Calculated properties

[PBEsol on HSE06 geometries] HfO2/SiO2 on Si(001), O vacancy (charge 0; 3.5 Å into the amorphous HfO2 from the SiO2/HfO2 interface nearest the channel's upper face; nearest its centre are Hf at 2.0 Å, Hf at 2.0 Å and Hf at 2.2 Å) in a stack (remark: atoms' shifts narrowly missed their lab check; one small model of the interface): mean initial-state O 1s core-electron binding energy shift (ΔCEBE) induced by the defect on 2 atoms lying 2.8 Å from its centre = 0.06 eV, change in O 1s binding energy on introducing the defect (initial-state model, single atom, lower in value of 2 kinds of site 3.0 Å from the defect centre) = -0.02 eV, defect-induced O 1s BE shift without final-state effects (one atom 3.0 Å from the defect center, higher signed value of the 2 site types there) = 0.07 eV, defect-induced O 1s core-level binding-energy shift without final-state effects, for an individual atom 3.1 Å from the defect centre = 0.02 eV, defect-induced Hf 4f core-level binding-energy shift without final-state effects, for an individual atom 3.2 Å from the defect centre = -0.02 eV, defect-induced O 1s core-level binding-energy shift without final-state effects, for an individual atom 3.5 Å from the defect centre = 0.00 eV
[harmonic transition-state theory on r2SCAN+rVV10//rev-vdW-DF2] HBr* → Br* + H* on Si-terminated tetragonal MoSi2(112) with 6.5 Br/nm² precoverage, periodic surface cell of 1.24 square nanometres (remark: the same calculation in rev-vdW-DF2 missed its lab check on clean surfaces' barriers; the surface itself rearranges; the layer has a lower arrangement that the search missed): log10 kf(200 °C) in s⁻¹ = 9.7, log10 kf(300 °C) in s⁻¹ = 10.1, log10 kf(400 °C) in s⁻¹ = 10.3
[r2SCAN+rVV10] hydrogenated amorphous silicon, with 10% H (modelled as H12Si108), reaction Si-H + HCl → Si-Cl + H2 of one molecule with one Si-H bond, at one 1.49 Å bond picked as typical, with the attacked Si bonded to 2 H and 2 Si, and the leaving H to 1 Si (remark: barely checked against measurements; a learned potential made the glass; probably about 0.2 eV too low, to judge by coupled cluster on molecules): E_act with respect to the molecule's most favorable state next to the bond = 0.07 eV
[PBEsol on HSE06 geometries] diamond cubic Si [Fd-3m], Pt on Si's site next to interstitial Li, charge 0, spin 1/2, about C1 symmetry, nucleus: Si with 4 Si at 2.34 to 2.36 Å, 3.81 Å from the atom with the most spin (remark: the ground state is unsure; the isotropic part lacks core polarization): ²⁹Si Fermi contact term = -21.7 MHz, axial component b of the ²⁹Si hyperfine tensor (A∥ = a + 2b) = -3.41 MHz
[HSE06 hybrid DFT] single O vacancy in the near-interface region of an amorphous SiO2/(-201)-oriented β-Ga2O3 structure, 5.1 Å into the amorphous SiO2 from interface 1, total charge 0, reaction: Si-Si + H2 → Si-H + H-Si (remark: one path at one site in one model; not checked against measurements): backward barrier = 2.61 eV
[ωB97M-V/C-PCM//B3LYP-D4] Ge-Ge bond cleavage in GeH2(GeH3)-GeH3 (a cluster model of germanium) by HF2⁻ in aqueous solution, etchant 1 mol dm⁻³, 1 additional explicit solvent water, direct route with no adduct (remark: this method missed its lab check; the change with temperature is unreliable; a lower path may exist; with so few waters the barrier may be far off; ωB97M-V's barriers for Ge and SiGe are far above those from measured etch rates): per-bond log10 TST rate (rate in s⁻¹) for 1 M etchant at T = 80 °C = -10.1
[PBEsol on HSE06 geometries] zircon-type hafnium silicate, substitutional Sb impurity at the Hf site (SbHf), charge -2, spin 1/2, about D2d symmetry, nucleus: O with 1 Si at 1.61 Å, 1 Hf at 2.13 Å and 1 Sb at 2.25 Å, 2.25 Å from the atom with the most spin, mean of 4 alike (remark: this charge is never the stable one): ¹⁷O isotropic hyperfine coupling constant = -11.1 MHz, uniaxial hyperfine constant b of the oxygen-17 nucleus (A∥ = a + 2b) = -0.91 MHz, nuclear quadrupole coupling constant of ¹⁷O = -2.77 MHz, Voronoi atomic spin population ρ = 0.019 electrons
[PBE0-D3(BJ)//ωB97X-D3(BJ)] reactant adduct in the vapor-phase ligand-exchange step ZrHCl3 + BH3 → ZrH2Cl2 + BH2Cl, singlet state (remark: not checked against measurements): relative enthalpy at 298 K (vs. separated reactants) = -228.0 kJ/mol
[HISS] interstitial oxygen near the SiO2/Si(110) heterointerface, 5.7 Å inside amorphous SiO2 from interface 2, 1×H + 1×O bonding in charge state 0, 1×H + 1×Si in charge state -2 (remark: one site in one model; the defect moves or rebonds away from this site; not converged with the cell's size; the same calculation in HSE06 missed its lab check): effective electron correlation energy, U_eff, of the defect in charge state -1 = -0.69 eV
[ωB97M-V with measured sublimation enthalpies and rev-vdW-DF2's formation energy of the solid] reaction Co(CO)3(NO)(g) + Si2Cl6(g) + 4 H2(g) → CoSi2(s) + 3 CO(g) + 1/2 N2(g) + 6 HCl(g) + H2O(g) (remark: this method missed its lab check): reaction enthalpy at 298 K = 0.04 eV
[rev-vdW-DF2//r2SCAN+rVV10] bare Co(0001), reaction CCTBA → CO* + C11H10Co2O5* (dissociative adsorption), 0.84 nm² cell (remark: not checked against measurements): adsorption energy before reaction (negative if bound) = -2.69 eV, energy change on going from the separated reactants to the product = -2.69 eV, reaction energy relative to the separated reactants, product at the best site found = -4.48 eV
[rev-vdW-DF2] a-SiO2 surface at a coverage of 4.1 OH/nm², band of the Si-O stretch of OH bonded to Si (mixed with the bend of OH bonded to Si; motion of the slab's own bonds; the higher in wavenumber of 2 such; one mode per cell) at the reacting site before the step O-H* + SiMe3(NMe2) → O-SiMe2(NMe2)* + CH4, slab model with a cell area of 1.5 nm² (remark: one small patch, and a learned potential made the glass): average length of the stretching bonds = 1.607 Å
[HSE06 hybrid DFT] germanium (Ge), In–Li complex (In_Ge–Li_i), at the measured lattice, charge 0, C3v symmetry, local vibrational mode: the 2nd highest of 2, 2-fold degenerate: vibrational wavenumber in the harmonic approximation using a cell with 64 sites and a single k point = 350 cm-1
[HSE06 hybrid DFT] interstitial In near the a-HfO2/a-InGaZn4O7 interface, 6.8 Å into the amorphous InGaZn4O7 from interface 1, bonded to 5 O at charge +3 (remark: one site in one model; the defect moves or rebonds away from this site): net spin polarization N↑ − N↓ in charge state +3 = 0.00 μB, d(In–O), shortest bond of the In atom, q = +3 = 2.077 Å, q_IAO(In), charge state +3 = 1.19 e
[r2SCAN+rVV10] layered hexagonal Al0.67Sc0.33N alloyed with Zn and Hf (8.33% and 8.33% of the cation sublattice, respectively), flat layers imposed, cell and ions relaxed to zero stress, single Al24Sc16Hf4Zn4N48 SQS cell: effective coordination number of aluminum = 4.3, mean interatomic distance from Al to its bonded neighbors = 1.974 Å, effective coordination number of scandium = 4.8, mean interatomic distance from Sc to its bonded neighbors = 2.121 Å, effective coordination number of hafnium = 4.8, mean interatomic distance from Hf to its bonded neighbors = 2.097 Å
[rev-vdW-DF2] O3 adsorbed on Ir(111) precovered with 2.5 Me-amd per nm², 1.61 nm² cell, Me-amd: N,N'-dimethylacetamidinate (remark: includes a transfer of charge that depends on the cell, and is probably overstated; an adsorbed state may be short-lived; only a state on top of the layer, and a chemisorbed one may have been missed; it may split as it lands): r_max(O–O), adsorbate-internal bonds = 1.34 Å
[r2SCAN meta-GGA] MgAl2O4 [Fd-3m], spinel structure, in tension along [111], other stresses relaxed: Cauchy stress at 1% tensile strain = 3.70 GPa, Cauchy stress at 2.5% tensile strain = 9.19 GPa, Cauchy stress at 5% tensile strain = 18.0 GPa, Cauchy stress at 7.5% tensile strain = 26.2 GPa, Cauchy stress at 10% tensile strain = 33.9 GPa, Cauchy stress at 12.5% tensile strain = 40.1 GPa
[DD-PBE0 on HSE06 geometries] disilicon dinitride oxide (Si2N2O) [No. 36], C–P complex (CN–PSi), charge -1, spin 1/2, about C1 symmetry, nucleus: C with 1 P at 1.71 Å and 2 Si at 1.77 Å, part of the defect, 1.71 Å from the atom with the most spin (remark: this charge is never the stable one): isotropic HFCC for ¹³C = 5.88 MHz, dipolar part of the ¹³C hyperfine interaction, (A∥ − A_iso)/2 = 1.71 MHz, Voronoi atomic spin population ρ = 0.016 electrons
[LAK on r2SCAN geometries] amorphous gallium-zinc oxide (1:2 Ga:Zn), O atom (bonded to 4 Zn; 3.80 Å from the defect) at interstitial H (charge -1; as a hydroxyl; nearest metals Zn at 2.4 Å, Zn at 2.5 Å, Zn at 2.6 Å, Zn at 2.6 Å and Ga at 3.2 Å) (remark: such values missed their lab check; a learned potential made the glass; metals trap two of the electrons, and in HSE06 such forms are almost never as stable as charge +1; includes a lasting rearrangement of the glass): ¹⁷O quadrupolar coupling constant C_Q = 3.90 MHz
[optB88-vdW//rev-vdW-DF2] HI adsorbed on Ru(0001) precovered with 2.9 tmm per nm², 1.02 nm² cell, tmm: trimethylenemethane (remark: the same calculation in rev-vdW-DF2 missed its lab check on clean surfaces; an adsorbed state may be short-lived; it binds differently on the clean surface): weakening of adsorption relative to the clean surface (positive if weaker) = 0.51 eV
[r2SCAN on r2SCAN+rVV10 geometries] amorphous InGaZnO4 network, reaction In-O + NH3 → In-NH2 + H-O of one molecule with one In-O bond, one typical site with d(In–O) = 2.19 Å, CN(attacked In) = 6 O, CN(leaving O) = 4 In, ∠In–O–In = 108°, 112° and 139° to this bond (remark: the same calculation in r2SCAN+rVV10 missed its lab check on reaction energies; a learned potential made the glass; other bonds change too; the search is unsure in glasses with a metal; the attacked bond doesn't fully break): E(product) − E(empty glass) − E(free molecule) = 1.96 eV
[r2SCAN meta-GGA] Ti2AlC [P63/mmc], Au migration by the interstitial mechanism: Bader charge of Au in the lowest-energy configuration = -2.96 e, magnetic moment of the gold atom in the minimum-energy configuration = 0 μB, relaxation volume in the lowest-energy state = 15.4 Å3, nearest gold-aluminum separation in the lowest-energy state = 2.35 Å, nearest gold-titanium separation in the lowest-energy state = 2.87 Å
[HSE06 on r2SCAN geometries] amorphous indium-zinc oxide (1:1 In:Zn), O atom (bonded to 1 In and 3 Zn; 3.63 Å from the defect) at interstitial H (charge -1; as a hydroxyl; nearest metals Zn at 2.5 Å, Zn at 2.6 Å, Zn at 2.7 Å, In at 2.9 Å and Zn at 3.2 Å) (remark: such values missed their lab check; a learned potential made the glass; it may ionize in a larger cell; metals trap two of the electrons, and in HSE06 such forms are almost never as stable as charge +1): ¹⁷O quadrupolar coupling constant C_Q = 3.54 MHz
[PBEsol on rescaled r2SCAN geometries] an extra Ar atom in amorphous Ti35Al15N50, in one cell, at the highest saddle of the easiest endless path, with nearby atoms Ti 2.32, N 2.44, Al 2.51, N 2.52, N 2.57, Ti 2.59, Al 2.61 Å away, without zero-point energy (remark: not checked against measurements; a site's energy may be too low, if the glass itself settled; a cell of the glass isn't fully settled; the settled glass's own saddles weren't calculated, which makes the barrier unsure; a most stable site has a host atom moved to another place, and a lower one may have been missed; an unconverged hop may be higher; for H in metallic glasses such barriers are mostly above the measured ones; a learned potential made the glass): Ea for diffusion = 5.82 eV
[rev-vdW-DF2//r2SCAN+rVV10] hydroxylated α-Al2O3(1-102), with 4.1 terminal OH and 4.1 bridging OH per nm², after adsorbing 4.9 HCl per nm², reaction HCl(g) → HCl(surface, split or whole), in-plane supercell area: 1.22 nm2 (remark: not checked against measurements; the starting surface has a lower form): avg. reaction energy, zero to current coverage = -1.55 eV, mean ΔE_rxn from 3.3 nm⁻² up to this coverage = -0.93 eV
[PBEsol on HSE06 geometries] cubic yttrium oxide [No. 206], Ge–H complex (Ge_Y–H_i), charge -1, spin 1/2, on the Y site with 6 O at a mean 2.28 Å, about C1 symmetry, nucleus: Ge with 2 O at 1.92 to 1.93 Å, part of the defect and with the most spin (remark: this charge is never the stable one): ⁷³Ge quadrupolar coupling constant = 46.5 MHz, Voronoi atomic spin population ρ = 0.416 electrons
[G0W0@ωB97X-D3(BJ)//ωB97X-D3(BJ)] gaseous IrCl2Br2, name: dibromodichloroiridium (remark: not checked against measurements; a ground state's spin is unsure): vertical ionization energy from occupied level 7 (counted from the HOMO, degenerate levels as one) = 11.1 eV, vertical ionization energy from occupied level 8 (counted from the HOMO, degenerate levels as one) = 11.4 eV, vertical ionization energy from occupied level 9 (counted from the HOMO, degenerate levels as one) = 12.2 eV, vertical ionization energy from occupied level 10 (counted from the HOMO, degenerate levels as one) = 12.5 eV, vertical ionization energy from occupied level 11 (counted from the HOMO, degenerate levels as one) = 12.8 eV, vertical ionization energy from occupied level 12 (counted from the HOMO, degenerate levels as one) = 13.6 eV
[r2SCAN+rVV10] rutile TiO2(110), clean surface, reaction Si2Cl6 → SiCl3* + SiCl3* (dissociative adsorption; SiCl3 = trichlorosilyl), 1.15 nm² simulation cell (remark: sensitive to the slab's thickness): ΔZPE of reaction (separated reactants → product) = 0.03 eV
[HSE06-D3//r2SCAN+rVV10] SiMe3(NMe2) adsorbed on fluorinated monoclinic ZrO2(001), with 7.5 bridging F per nm², non-dissociative adsorption, θ = 0.93 nm⁻² (remark: not checked against measurements): adsorption energy E_ads (negative = exothermic) = -1.31 eV
[r2SCAN with semicore states] amorphous Ga-Zn oxide (Ga:Zn = 5:1), O atom (bonded to 3 Ga at 1.88 to 1.92 Å), defect-free, quenched sample 6 (remark: such values missed their lab check; a learned potential made the glass): ¹⁷O quadrupolar coupling constant C_Q = 6.53 MHz
[LAK on r2SCAN geometries] amorphous gallium-zinc oxide (2:1 Ga:Zn), Zn atom (bonded to 5 O; 3.06 Å from the defect) at an O vacancy (charge 0; the missing O was bonded to 2 Ga and 1 Zn; nearest metals Ga at 1.4 Å, Ga at 1.5 Å, Zn at 2.1 Å, Zn at 3.1 Å and Ga at 3.1 Å) (remark: such values missed their lab check; a learned potential made the glass): zinc-67 quadrupolar coupling C_Q = -8.4 MHz
[r2SCAN ΔSCF on r2SCAN+rVV10 geometries] bare θ-TaN(0001), ending in Ta, Mo atom (in ClMo; bonded to Cl, and to 3 Ta of the surface) of reacted MoO2Cl2 (split into ClMo (on Ta), 2 × O (on Ta) and Cl (on Ta)), surface concentration Γ = 1.12 nm⁻² (remark: not checked against measurements; the surface is metastable, as it has a lower form; other products may be lower; less sure for a transition metal in a compound): EB(Mo 3d5/2) + Φ(adsorbate-free surface) − EB(Mo 3d5/2, Mo bonded to 2 O and 2 Cl in MoO2Cl2 gas) = -7.41 eV, initial-state ΔBE of Mo 3d5/2 (reference: Mo bonded to 2 O and 2 Cl in MoO2Cl2 vapor, work function of the adsorbate-free surface added) = -3.43 eV, final-state (screening) part of the Mo 3d5/2 shift (relative to Mo bonded to 2 O and 2 Cl in gaseous MoO2Cl2, after adding the adsorbate-free surface's work function) = -3.98 eV